DFT results

| crystal | symmetry | case | method | remark | result |
|---|---|---|---|---|---|
| fluorite CdF2 | Fm-3m | -3.6% biaxial strain in the (001) plane, other dimensions held | DFT (PBE) | - | strain energy Es 27.28 meV per atom; average in-plane stress (tensile positive) -9.637 GPa |
| NbMoPt2 | Pm | -1% biaxial strain in the (001) plane | MACE-MPA-0 (machine-learned potential) | - | strain energy Es 3.321 meV per atom; average in-plane stress (tensile positive) -3.374 GPa |
| L12 NiAu3 | Pm-3m | uniaxial ε_[110] = +3%, ε⊥ = 0 | DFT (PBEsol) | - | strain energy Es 8.774 meV per atom; uniaxial normal stress (compression negative) 5.795 GPa |
| PtNi5Ge2Si4 | Pm | (010) plane strained biaxially by +1.5% | DFT (PBEsol) | doubtful | strain energy Es 3.169 meV per atom |
| Ta2W2Ge3Si5 | Pm | +2.4% [001] uniaxial strain | PET-OMAD-S (machine-learned potential) | - | strain energy Es 8.842 meV per atom; uniaxial normal stress (compression negative) 7.839 GPa |
| GeBiSbTe4 | - | sheet, +1% biaxial strain in its plane | hybrid DFT (HSE06) | doubtful: it includes the strain energy of another functional's geometry | strain energy Es 5.212 meV per atom |
| WMoSi4 | P2 | (010) plane strained biaxially by -0.8% | DFT (PBEsol) | - | strain energy Es 2.970 meV per atom; average in-plane stress (tensile positive) -4.411 GPa |
| HfTa2Mo2C5 | C2/m | applied [100]–[010] shear of +1.5% | MACE-MPA-0 (machine-learned potential) | - | strain energy Es 1.841 meV per atom; shearing stress 3.501 GPa |
| Hf3NbO8 | P-4m2 | -1% biaxial strain in the (001) plane | DFT (r2SCAN) | doubtful: it includes the strain energy of another functional's geometry | strain energy Es -1.726 meV per atom |
| Sr2ZrSnO6 | I4/m | +1.5% biaxial strain in the (100) plane, other dimensions held | MACE-MPA-0 (machine-learned potential) | - | strain energy Es 6.761 meV per atom; average in-plane stress (tensile positive) 4.947 GPa |
| FePt2Ni | P4/mmm | -2% [001] uniaxial strain | EAM (force field) | - | strain energy Es 0.815 meV per atom; uniaxial normal stress (compression negative) -0.943 GPa |
| Cs2Zn2Cl3Br3 | P-6m2 | (10-10) plane strained biaxially by +1.2% | PET-OMat-S (machine-learned potential) | - | strain energy Es 0.895 meV per atom; average in-plane stress (tensile positive) 0.362 GPa |
| Sn3GeS2Se6 | P-3m1 | (0001) plane strained biaxially by -1.6% | PBE+D3(BJ) | - | strain energy Es 5.132 meV per atom; average in-plane stress (tensile positive) -2.127 GPa |
| Zr3TiO8 | C222 | (100) plane strained biaxially by -1.5% | DFT (PBEsol) | - | strain energy Es 3.622 meV per atom; average in-plane stress (tensile positive) -2.700 GPa |
| hcp Co | P63/mmc | +2.4% biaxial strain in the (0001) plane, other dimensions held | MEAM (force field) | - | strain energy Es 17.03 meV per atom; average in-plane stress (tensile positive) 9.674 GPa |
| W2MoO9 | Cmmm | biaxially strained by +3% in the (100) plane, cell otherwise fixed | MACE-MPA-0 (machine-learned potential) | - | strain energy Es 35.75 meV per atom; average in-plane stress (tensile positive) 11.39 GPa |
| BiSb7Te12 | R3m | +2% biaxial strain in the (0001) plane | PBE+D3 | - | strain energy Es 5.680 meV per atom; average in-plane stress (tensile positive) 1.356 GPa |
| VAu4 | I4/m | biaxially strained by +2.4% in the (110) plane, cell otherwise fixed | SevenNet-l3i5 (machine-learned potential) | - | strain energy Es 14.90 meV per atom; average in-plane stress (tensile positive) 5.332 GPa |
| NbW3S7Se | Pm | (001) plane strained biaxially by +2% | PBE+D3(BJ) | - | strain energy Es 11.62 meV per atom; average in-plane stress (tensile positive) 5.101 GPa |
| ScInN2 | P4/mmm | +2.4% [110] uniaxial strain | DFT (PBE) | - | strain energy Es 4.549 meV per atom; uniaxial normal stress (compression negative) 4.995 GPa |
| Sr3CuFe2O6 | P4/mmm | (001) plane strained biaxially by +0.8% | PET-OMat-S (machine-learned potential) | - | strain energy Es 1.520 meV per atom; average in-plane stress (tensile positive) 2.160 GPa |
| 2H-ScCuO2 | P63/mmc | -1.2% biaxial strain in the (10-10) plane | DFT (r2SCAN) | - | strain energy Es 4.029 meV per atom; average in-plane stress (tensile positive) -4.296 GPa |
| tetragonal ZrAl3 | - | (001) plane strained biaxially by -1% | SevenNet-l3i5 (machine-learned potential) | - | strain energy Es 1.717 meV per atom; average in-plane stress (tensile positive) -1.627 GPa |
| alpha-Ga2O3 | R-3c | -0.75% [1-100] uniaxial strain | DFT (LDA) | - | strain energy Es 0.489 meV per atom; uniaxial normal stress (compression negative) -2.215 GPa |
| MoSSe | P-6m2 | biaxially strained by +3% in the (0001) plane, cell otherwise fixed | PET-OMAD-S+D3(BJ) (machine-learned potential) | - | strain energy Es 25.36 meV per atom; average in-plane stress (tensile positive) 7.312 GPa |
| LaCu2Sn2 | P4/nmm | uniaxial ε_[001] = +4.5%, ε⊥ = 0 | DFT (PBE) | - | strain energy Es 14.14 meV per atom; uniaxial normal stress (compression negative) 4.554 GPa |
| Al4PAs3 | P-43m | +2% [001] uniaxial strain | GFN1-xTB (tight binding) | - | strain energy Es 1.492 meV per atom; uniaxial normal stress (compression negative) 1.150 GPa |
| B1 MgO | - | (111) plane strained biaxially by +1.5% | PET-OMat-S+D3(BJ) (machine-learned potential) | - | strain energy Es 4.910 meV per atom; average in-plane stress (tensile positive) 5.511 GPa |
| BiSb3S3Te3 | R3m | -1% [100] uniaxial strain | PBE+D3(BJ) | - | strain energy Es 0.461 meV per atom; uniaxial normal stress (compression negative) -0.548 GPa |
| Si5Ge3 | P-43m | -0.75% [110] uniaxial strain | Tersoff (force field) | - | strain energy Es 0.530 meV per atom; uniaxial normal stress (compression negative) -1.081 GPa |
| Pb3SnSe4 | P4/mmm | +2.4% uniaxial strain along [110] | GFN1-xTB (tight binding) | - | strain energy Es 12.22 meV per atom; uniaxial normal stress (compression negative) 6.263 GPa |
| Li16TaNbP8O | R3 | +0.5% biaxial strain in the (0001) plane | DFT (PBEsol) | - | strain energy Es 0.119 meV per atom; average in-plane stress (tensile positive) 0.426 GPa |